Calculated properties

- hexagonal LiCl (11-20) surface (P63mc, no. 186), t_film = 13.7 Å: MACE-MPA-0 (machine-learned potential) surface energy γ 0.20 J/m2
- orthorhombic AuCuSb (010) surface (Pmm2, no. 25), t_film = 14.7 Å: r2SCAN+SOC (remark: doubtful: it includes the strain energy of another functional's geometry) surface energy γ 0.60 J/m2